PBEsol run on orthorhombic Al3InPAs3 in Pmm2, at 4 gigapascals finished: volume per atom = 22.3 Å3/atom
PBEsol run on Cs3RbLi2P2 in Pm, +3% uniaxial strain along [100] finished: wavenumber of the lowest-lying optical phonon at the Brillouin zone centre (negative if imaginary) = 38.30 cm⁻¹
HSE06 run on CoAgTe4 in P2/m, at 1 GPa finished: volume per atom = 25.1 Å3/atom
PET-OMat-S (machine-learned potential) run on tetragonal B2AsSb in P-4m2 finished: average lattice thermal conductivity at room temperature = 255.0 W m⁻¹ K⁻¹, in-plane (⊥ c) lattice thermal conductivity at room temperature = 292.9 W m⁻¹ K⁻¹, lattice thermal conductivity in the c direction at room temperature = 179.1 W m⁻¹ K⁻¹, mean phonon thermal conductivity κph at room temperature, excluding phonon-isotope scattering = 324.1 W m⁻¹ K⁻¹